| crystal | symmetry | system | theory | remark | result |
|---|---|---|---|---|---|
| Cs$_{2}$Ag$_{2}$IBr$_{3}$ | Amm2, #38 | - | PET-MAD corrected by r2SCAN+rVV10, by classical dynamics | an upper limit | log tracer diffusion coefficient of Ag (or its upper limit) at 600 K in the perfect crystal -8.42 log₁₀ of cm²/s; log10 of Ag's ionic conductivity (or its upper limit) at 600 K in the perfect crystal, in dynamics under a potential corrected by DFT -4.11 S/cm |
| potassium silver calcium bromide K$_{2}$Ag$_{2}$Ca$_{3}$Br$_{10}$ | C2/m, #12 | element: Ag, temperature: 600, vacancies: 0 | PET-MAD corrected by r2SCAN+rVV10, by classical dynamics | - | log tracer diffusion coefficient of Ag (or its upper limit) at 600 K in the perfect crystal -5.03 log₁₀ of cm²/s; log10 of Ag's ionic conductivity (or its upper limit) at 600 K in the perfect crystal, in dynamics under a potential corrected by DFT -0.78 S/cm; activation energy of Ag's diffusion in the perfect crystal, in dynamics under a potential corrected by DFT 0.16 eV |
| BaAg4S3 | R-3m | element: Ag, temperature: 600, vacancies: 0 | PET-MAD corrected by r2SCAN+rVV10, by classical dynamics | - | log tracer diffusion coefficient of Ag (or its upper limit) at 600 K in the perfect crystal -5.13 log₁₀ of cm²/s; log10 of Ag's ionic conductivity (or its upper limit) at 600 K in the perfect crystal, in dynamics under a potential corrected by DFT -0.12 S/cm; activation energy of Ag's diffusion in the perfect crystal, in dynamics under a potential corrected by DFT 0.15 eV |